Calculated properties

At the revTPSS level, the point defect Osᵢ⁰ in CsOs₂O₆ (I4₁/amd, no. 141) (36-atom cell, μi = μi(pure element)) (remark: doubtful: it includes the strain energy of another functional's geometry) shows a defect formation enthalpy ΔHf of 3.69 eV.
At the LDA level, the point defect Va(O)⁰ (site 5 of 6) in HfZr₃O₈ (Pmm2, no. 25) (24-atom cell, μi = μi(pure element)) (remark: doubtful: it includes the strain energy of another functional's geometry) shows a defect formation enthalpy ΔHf of 6.50 eV.
According to LDA, the point defect Mo(Ta)⁰ in TaW₆Mo (P2/m, no. 10) (32-atom cell, μi = μi(pure element)) (remark: doubtful: it includes the strain energy of another functional's geometry) has a defect formation enthalpy ΔHf of 0.26 eV.
According to MACE-MPA-0 (machine-learned potential), the point defect Va(In)⁰ in YAg₄In (F4̄3m, no. 216) (24-atom cell, μi = μi(pure element)) has a defect formation enthalpy ΔHf of 1.59 eV.